Computed values

Formula & System & Theory & Remark & Stable charge across the gap of In0.5Ga0.5As [e] \\
\hline
oxygen vacancy near the Al2O3/In0.5Ga0.5As(110) interface & 5.5 Å into the amorphous Al2O3 from interface 2, the lower (110) face of In0.5Ga0.5As against Al2O3, at a site bonded to 3 Al & TASK & one site in one model; shallow levels aren't counted & 0.00 \\